Calculated properties

GaAs, platinum substitutional on gallium, global-minimum configuration found for each charge state by DFT-HSE06 (remark: the spin is unsure; it may have changed its form) => strain-induced shift in formation energy for the lowest-energy defect orientation, uniaxial stress along [110], +1% strain, q = +1, EF = E_VBM -47 meV